{"compound": "CuMnLi₁₄O₉", "space_group": "P3", "system": "+3% biaxial strain parallel to (0001), zero out-of-plane strain", "method": "r2SCAN", "remark": "doubtful: the cells may be in different spin or electronic states, so their differences needn't come from the stated change", "shortest Li–neighbor distance in the first coordination shell [angstrom]": 1.923}